{"compound": "TiNb2CN2", "space_group": "I4/mmm", "system": "(110) surface, 8.7-Å-thick slab", "method": "rev-vdW-DF2", "remark": "doubtful: it includes the strain energy of another functional's geometry", "surface energy per unit area [J m-2]": 1.79}
{"compound": "La4CoTe2", "space_group": "I4/mmm", "system": "(100) surface, 4.8 Å film", "method": "DFT-r2SCAN", "surface energy per unit area [J m-2]": 0.64}
{"compound": "SrAgBiSe3", "space_group": "P21/m", "system": "(010) surface, 8.4-Å-thick slab", "method": "r2SCAN+D3(BJ)", "surface energy per unit area [J m-2]": 0.65}
{"compound": "Hf6C5O", "space_group": "C2/m", "system": "(010) surface, 9.8-Å-thick slab", "method": "DFT-HSE06", "remark": "doubtful: it includes the strain energy of another functional's geometry", "surface energy per unit area [J m-2]": 4.50}
{"compound": "Mg4RhCu", "space_group": "I422", "system": "(100) surface, 6.3-Å-thick slab", "method": "PET-MAD-S 1.6 (machine-learned potential)", "surface energy per unit area [J m-2]": 1.36}
{"compound": "ZrNi2In5", "space_group": "I4/mmm", "system": "(100) surface, 10.8-Å-thick slab", "method": "DFT-HSE06", "remark": "doubtful: it includes the strain energy of another functional's geometry", "surface energy per unit area [J m-2]": 1.15}
{"compound": "α-titanium", "space_group": "P63/mmc", "system": "(10-11) surface, 11.0-Å-thick slab", "method": "DFT-r2SCAN", "surface energy per unit area [J m-2]": 2.13, "measured": "Ti (P63/mmc): mean surface energy 1.7 J/m²"}
{"compound": "Ti3Ir2NiInAl2", "space_group": "Amm2", "system": "(010) surface, 6.2-Å-thick slab", "method": "DFT-PBEsol", "surface energy per unit area [J m-2]": 2.77}
{"compound": "Co2NiAl", "space_group": "R3m", "system": "(11-20) surface, 6.4-Å-thick slab", "method": "MEAM (force field)", "surface energy per unit area [J m-2]": 1.71}
{"compound": "CoNiCu6", "space_group": "P3m1", "system": "(11-20) surface, 6.2-Å-thick slab", "method": "SevenNet-l3i5 (machine-learned potential)", "surface energy per unit area [J m-2]": 1.77}
{"compound": "GaBP2", "space_group": "P3m1", "system": "(11-20) surface, 7.0-Å-thick slab", "method": "DFT-r2SCAN", "surface energy per unit area [J m-2]": 0.51}
{"compound": "Pb2SnSTe2", "space_group": "P3m1", "system": "(11-20) surface, 11.0-Å-thick slab", "method": "DFT-HSE06", "surface energy per unit area [J m-2]": 0.26}
{"compound": "Ti2Co", "space_group": "I4/mcm", "system": "(100) surface, 11.6-Å-thick slab", "method": "r2SCAN+rVV10", "surface energy per unit area [J m-2]": 2.62}
{"compound": "NbCo2Ni", "space_group": "R-3m", "system": "(0001) surface, 6.2 Å film", "method": "PBEsol+SOC", "surface energy per unit area [J m-2]": 3.08}
{"compound": "BaRh2Si2", "space_group": "P21/c", "system": "(010) surface, 10.0-Å-thick slab", "method": "DFT-HSE06", "remark": "doubtful: it includes the strain energy of another functional's geometry", "surface energy per unit area [J m-2]": 1.29}
{"compound": "Na2MgSnSe4", "space_group": "I-4", "system": "(100) surface, 17.2-Å-thick slab", "method": "DFT-PBEsol", "surface energy per unit area [J m-2]": 0.32}
{"compound": "ordered Ga0.5Al0.5P", "space_group": "R-3m", "system": "(0001) surface, 12.9-Å-thick slab", "method": "HSE03", "remark": "doubtful: it includes the strain energy of another functional's geometry", "surface energy per unit area [J m-2]": 1.66}
{"compound": "Pd8AuIn2", "space_group": "Immm", "system": "(001) surface, 12.0 Å film", "method": "DFT-r2SCAN", "surface energy per unit area [J m-2]": 1.52}
{"compound": "rhenium trioxide", "space_group": "P6/mmm", "system": "(10-10) surface, 6.2-Å-thick slab", "method": "DFT-PBEsol", "surface energy per unit area [J m-2]": 0.97}
{"compound": "NbNiGe", "space_group": "Pnma", "system": "(100) surface, 9.4-Å-thick slab", "method": "DFT-r2SCAN", "surface energy per unit area [J m-2]": 2.72}
{"compound": "Ti4WGe3", "space_group": "I4/mcm", "system": "(101) surface, 11.3-Å-thick slab", "method": "optB88-vdW", "remark": "doubtful: it includes the strain energy of another functional's geometry", "surface energy per unit area [J m-2]": 1.97}
{"compound": "W2Mo8Cr", "space_group": "C2/m", "system": "(100) surface, 7.6-Å-thick slab", "method": "BEEF-vdW", "remark": "doubtful: it includes the strain energy of another functional's geometry", "surface energy per unit area [J m-2]": 3.59}
{"compound": "YRe4Si2", "space_group": "P42/mnm", "system": "(001) surface, 10.3-Å-thick slab", "method": "DFT-HSE06", "remark": "doubtful: it includes the strain energy of another functional's geometry", "surface energy per unit area [J m-2]": 3.04}
{"compound": "LaInOSe2", "space_group": "P4/nmm", "system": "(100) surface, 8.2-Å-thick slab", "method": "PET-MAD-S 1.6 (machine-learned potential)", "surface energy per unit area [J m-2]": 0.48}
{"compound": "ScGaAl2O6", "space_group": "P-3m1", "system": "(10-10) surface, 8.2-Å-thick slab", "method": "MACE-MPA-0 (machine-learned potential)", "surface energy per unit area [J m-2]": 1.04}
{"compound": "Li2RaSiS4", "space_group": "I-42m", "system": "(100) surface, 9.9 Å film", "method": "N12", "remark": "doubtful: it includes the strain energy of another functional's geometry", "surface energy per unit area [J m-2]": 0.41}
{"compound": "Rb2LiRhBr6", "space_group": "P-3m1", "system": "(11-20) surface, 7.3 Å film", "method": "r2SCAN+SOC", "remark": "doubtful: it includes the strain energy of another functional's geometry", "surface energy per unit area [J m-2]": 0.15}
{"compound": "Mo2CrRuN4", "space_group": "P-3m1", "system": "(10-10) surface, 9.7-Å-thick slab", "method": "HISS", "remark": "doubtful: it includes the strain energy of another functional's geometry", "surface energy per unit area [J m-2]": 0.99}
{"compound": "InSnI3", "space_group": "C2/m", "system": "(110) surface, 4.3-Å-thick slab", "method": "MACE-MPA-0+D3(BJ) (machine-learned potential)", "surface energy per unit area [J m-2]": 0.19}
{"compound": "Ca3CuIn3Si2", "space_group": "P-62m", "system": "(10-10) surface, 12.5-Å-thick slab", "method": "r2SCAN+D3(BJ)", "remark": "doubtful: it includes the strain energy of another functional's geometry", "surface energy per unit area [J m-2]": 1.09}
{"compound": "Y3IrAg2", "space_group": "P-3m1", "system": "(10-10) surface, 12.8-Å-thick slab", "method": "DFT-r2SCAN", "surface energy per unit area [J m-2]": 1.14}
{"compound": "Ag2Cu5", "space_group": "I4/mmm", "system": "(100) surface, 6.9-Å-thick slab", "method": "EAM (force field)", "surface energy per unit area [J m-2]": 1.27}